Crystal; Symmetry; Case; Theory; Result
C2N2O6S2; C2/c, no. 15; at a pressure of 3 GPa; rVV10; minimum optical phonon frequency ω_min at the Γ point (imaginary modes negative) 68.79 cm⁻¹
BaV2PbO6; P4/mmm, no. 123; -; HSE06 hybrid DFT; calculated VBM–CBM gap 0.00 eV